## SrCaAuBi(111) [No. 216], a half layer of Au termination above Sr, from the bulk band edges
DFT-HSE06 results
electron affinity: 2.29 eV